Calculated properties

Calculations on a free-standing (011) film of 8 cation layers cut from monoclinic (P21/c) ZrO2 (with 4 H2O taken up on each face per 38 Å² cell) with r2SCAN+rVV10 (remark: not checked against measurements) yield a separation of cation layers 1 and 2 (layer 1 outermost, mean of the two faces) of 1.593 Å, a separation of cation layers 2 and 3 (layer 1 outermost, mean of the two faces) of 2.127 Å, a separation of cation layers 3 and 4 (layer 1 outermost, mean of the two faces) of 1.580 Å and a separation of cation layers 4 and 5 (layer 1 outermost, mean of the two faces) of 2.137 Å.